Calculated properties

formula, system, method, remark, C_Q (e²qQ/h) of ⁷¹Ga [MHz], asymmetry parameter of the nuclear quadrupole interaction
amorphous InGaZnO4 with a low mass density of 4.75 g cm⁻³, "Ga atom (bonded to 4 O; 3.88 Å from the defect) at an O vacancy (charge 0; the missing O was bonded to 1 In, 2 Ga and 1 Zn; nearest metals Ga at 1.6 Å, In at 2.1 Å, Ga at 2.2 Å, Zn at 2.5 Å and Ga at 2.9 Å)", r²SCAN, such values missed their lab check; a learned potential made the glass, 8.7, 0.70